DFT results

amorphous indium-gallium oxide (1:5 In:Ga), In atom (bonded to 5 O; 3.04 Å from the defect) at an O vacancy holding one H (charge +1; as H on metal; the missing O was bonded to 3 Ga; nearest metals Ga at 1.9 Å, Ga at 2.1 Å, Ga at 2.3 Å, In at 3.0 Å and Ga at 3.4 Å) by r2SCAN meta-GGA (remark: not checked against measurements; a learned potential made the glass; without the cell's charged background, about 0.2 eV higher per unit of positive charge; with the core hole its sign may differ) -> initial-state In 1s binding-energy shift (relative to its element's mean in the defect-free film) 0.51 eV, initial-state In 1s binding-energy shift (relative to the same atom without the defect) 0.19 eV
SiO2 on Si(001) (model 2), Si atom (bonded to 4 Si at 2.33 to 2.36 Å; 2.6 Å from the defect's centre; 6.5 Å into the Si from the interface) at interstitial H (charge -1; 9.1 Å into the Si from the interface) in a stack by r²SCAN ΔSCF on HSE06 geometries (remark: atoms' shifts narrowly missed their lab check; one small model of the interface; the frozen core made Si's shifts 12% too large in test molecules) -> core-level Si 2p binding-energy shift (relative to the mean line inside the Si without the defect) -0.54 eV
bare NiAl(110), C atom (bonded to O and Cr; one of 4 alike) of intact adsorbed Cr(CO)6, coverage 1.08 per nm² by r²SCAN ΔSCF on r²SCAN+rVV10 geometries (remark: its lab check passed, but had no case like this; at best metastable, as a reacted form is lower) -> core-level C 1s binding energy (from the Fermi level, calibrated to one measured line) 286.30 eV
TiSi2(001) (Strukturbericht C54, clean surface), surface Ti atom (bonded to H and 8 Si, and to Ge of the adsorbate; level with the adsorbate-free surface's top heavy atom) beside reacted GeH4 (split into GeH3 (on Si and Ti) and H (on Si and Ti)), surface coverage 0.64 nm⁻² by PBEsol ΔSCF on r²SCAN+rVV10 geometries (remark: its lab check passed, but had no case like this; the thin slab distorts; the surface is metastable, as it has a lower form; other products may be lower) -> core-level Ti 2p3/2 binding-energy shift (relative to the substrate's own line) 0.34 eV
Cu at the Σ5 (310)[001] symmetric tilt grain boundary in bcc Mo, most stable interstitial site, one solute atom per 0.78 nm² by r2SCAN meta-GGA (remark: this method missed its lab check) -> segregation energy from a substitutional site in bulk Mo (negative if bound) -0.01 eV
Ru(0001) (clean surface), reaction [C5H6O2]H* + Hf(NEtMe)4 → [C5H6O2]Hf(NEtMe)3* + HNEtMe (Hf(NEtMe)4 = tetrakis(ethylmethylamido)hafnium) at a full inhibitor layer of acetylacetone (enol) (bound by Hacac → C5H7O2* + ½ H2; 2.5 per nm²), less one molecule per cell,, supercell area 1.57 nm², p_gas = 10 Pa by transition-state theory on rev-vdW-DF2//r²SCAN+rVV10 (remark: not checked against measurements; with estimated vibrations) -> Arrhenius activation energy of the reaction from the adsorbed state (250 °C) 0.08 eV, log10 of the rate constant of the reaction from the adsorbed state in s⁻¹ (250 °C) 8.9, log10 of the reverse rate constant in s⁻¹ (250 °C) 5.3, log10 of the reaction probability per collision (250 °C) -1.8
amorphous Hf2Si2O5N2, reaction Si-N + H2O → Si-OH + H-N of one molecule with one Si-N bond, at one 1.69 Å bond picked as typical, with the attacked Si bonded to 2 O and 2 N, and the leaving N to 3 Si at angles of 120° and 151° to the bond, with the molecule beside it, before it reacts by r²SCAN+rVV10 (remark: a learned potential made the glass; other bonds change too) -> Bader charge of the attacked Si 3.16 e, Bader charge of the leaving N -2.33 e, Bader charge of the molecule's O -1.31 e, Bader charge of the transferred H 0.64 e
zinc-blende GaAs (F-43m), Ga on As's site, charge -1, spin 1/2, about C3v symmetry, nucleus: Ga with 1 Ga at 2.39 Å and 3 As at 2.46 to 2.50 Å, 2.39 Å from the atom with the most spin, mean of 3 alike by r²SCAN on HSE06 geometries -> net spin on the atom (in its Voronoi cell) 0.020 electrons
α-cristobalite SiO2(101) with 4.9 single silanols per nm², reaction O-H* + AlMe3 → O-AlMe2* + CH4 (first ligand exchange), 1.63 nm² cell by transition-state theory on rev-vdW-DF2//r²SCAN+rVV10 (remark: r2SCAN+rVV10 missed its lab check on barriers) -> log10 of the rate of crossing the barrier in s⁻¹ (from the gas at 1 Torr, per free site, 200 °C) 4.6, log10 of the rate of crossing the barrier in s⁻¹ (from the gas at 1 Torr, per free site, 300 °C) 3.8, log10 of the rate of crossing the barrier in s⁻¹ (from the gas at 1 Torr, per free site, 400 °C) 3.2, log10 of the rate constant of crossing the barrier in s⁻¹ (from the adsorbed state, 100 °C) 8.0, log10 of the rate constant of crossing the barrier in s⁻¹ (from the adsorbed state, 200 °C) 9.1, log10 of the rate constant of crossing the barrier in s⁻¹ (from the adsorbed state, 300 °C) 9.8
a-InGaZnO (In:Ga:Zn = 4:2:3), In atom (bonded to 5 O; to 6 O without the defect; 2.19 Å from the defect) at an O vacancy (charge 0; the missing O was bonded to 3 In and 1 Zn; nearest metals In at 1.9 Å, In at 2.2 Å, Zn at 2.3 Å, In at 2.3 Å and Zn at 3.2 Å) by LAK on r²SCAN geometries (remark: such values missed their lab check, which had only other elements; a learned potential made the glass; it may ionize in a larger cell) -> quadrupole coupling C_Q of ¹¹⁵In 271 MHz
a-SiBCN containing 8 at.% H (Si28B24N54C8H10 cell), reaction B-C + HF → B-F + H-C of one molecule with one B-C bond, at one 1.78 Å bond taken as typical, where the attacked boron bonds to 3 N and 1 C and the departing carbon to 3 B and 1 Si, making angles of 81°, 94° and 122° with the bond by rev-vdW-DF2 on r²SCAN+rVV10 geometries (remark: the same calculation in r2SCAN+rVV10 missed its lab check on reaction energies; the glass is a bond-switching model; this glass's gap and easiest reactions may be those of defects; the molecule splits at another bond first) -> reaction energy (from the free gas and the empty glass, negative if favourable) 0.07 eV
CH2CHNCH2 adsorbed on the (111) facet of NiSi2 with Si as the terminating layer by rev-vdW-DF2 (remark: this method missed its lab check on binding energies) -> harmonic free energy of adsorption at 10 Pa (200 °C) -0.51 eV, harmonic free energy of adsorption at 10 Pa (300 °C) -0.22 eV, harmonic free energy of adsorption at 10 Pa (400 °C) 0.07 eV
wurtzite Al0.67Sc0.33N doped with 2.08% Gd on the cation sites, σ = 0, single SQS configuration, Al31Sc16GdN48 by DFT (PBEsol) -> static permittivity perpendicular to c (at fixed strain) 10.18, static permittivity along c (at fixed strain) 14.15
amorphous In-Ga oxide (In:Ga = 1:2), O atom (bonded to 1 In and 2 Ga; 3.92 Å from the defect) at an O vacancy (charge +2; the missing O was bonded to 4 In; nearest metals In at 2.0 Å, In at 2.2 Å, In at 2.5 Å, Ga at 3.2 Å and In at 3.5 Å) by LAK on r²SCAN geometries (remark: such values missed their lab check; a learned potential made the glass; includes a lasting rearrangement of the glass) -> quadrupole coupling C_Q of ¹⁷O 5.28 MHz
an isolated pair of neutral Pd and Pt atoms, lowest electronic state found, the interaction energy over the bare nuclei's repulsion by scalar-relativistic r²SCAN (remark: not checked against measurements; lacks spin-orbit coupling, which matters here) -> screening function (1.1 Å apart) 0.00351, screening function (1.2 Å apart) 0.00243, screening function (1.3 Å apart) 0.00166, screening function (1.4 Å apart) 0.00111, screening function (1.5 Å apart) 0.000719, screening function (1.6 Å apart) 0.000446
Si, Zr_{i} defect, charge 0, spin 1, about C3v symmetry, nucleus: Si with 4 Si at 2.31 to 2.35 Å, 4.84 Å from the atom with the most spin, mean of 3 alike by PBEsol on HSE06 geometries (remark: the ground state is unsure; not fully relaxed) -> net spin on the atom (in its Voronoi cell) 0.016 electrons